Calculated properties

Bi2Te2S, two-dimensional crystal, uniaxial strain of +3.6% parallel to the shortest primitive vector, no Poisson relaxation by PBE → electron band mass 0.09 m₀
GaCuSeTe (Cc, no. 9), +2% equibiaxial strain in (100), other strain components zero by PBE → mean nearest-neighbour (NN) spacing 2.526 angstrom, d_min(Cu–first shell) 2.478 angstrom, maximum first-shell Cu–neighbour separation r_max 2.626 angstrom
Sb2STe2 (R3m) by PET-OMat-S+D3(BJ) (machine-learned potential) → V/N 29.0 Å³/atom
L12 Pd3Pt by PBEsol → density of states within about 0.2 eV of the Fermi energy 1.878 states/eV per atom, average Fermi velocity 2.824 10⁵ m/s, VRH shear modulus G 65.21 GPa, polycrystalline Young's modulus (Hill) 179.4 GPa, C11 289.5 GPa, C12 215.7 GPa
europium titanate (EuTiO3) (Pm-3m, no. 221), [110] axis strained uniaxially by +2% by PBE → volumetric mass density 6.728 g cm⁻³, mean nearest-neighbour (NN) spacing 2.125 angstrom, d_min(O–first shell) 1.956 angstrom, maximum first-shell O–neighbour separation r_max 1.978 angstrom, average transverse strain -0.521 % [observed: unstrained EuTiO3 (perovskite type, Pm-3m): density 6.952 g/cm³ (X-ray cell volume)]
SnPdTh (F-43m, no. 216) by r2SCAN → heat of formation -0.96 eV atom⁻¹
Ba2TiSnO6 (P4/mmm), -0.8% biaxial strain in the (100) plane by PET-OMat-S (machine-learned potential) → V/N 13.8 Å³/atom
ZrCaK2O4 (F-43m, no. 216) by PBE → electron band mass 0.53 m₀
VMo3S7Se (Cm, no. 8), +2.25% shear, axes [001] and [010] by PBE+D3(BJ) → ΔE vs. the undeformed cell 2.189 meV/atom, shear stress σs 1.810 GPa
Ag2PbSiO4 (Pmmm) by PBE+D3 (remark: doubtful: it includes the strain energy of another functional's geometry) → heat of formation -0.85 eV atom⁻¹
silica (SiO2) (C2/c, no. 15) by HSE06@PBE → calculated band-gap energy 7.50 eV [observed: SiO2 (quartz, P3121): band gap 9.0 eV (approximate)]
double perovskite MoCoBa2O6, under 5 GPa by PBEsol → net spin moment 0.30 μB per atom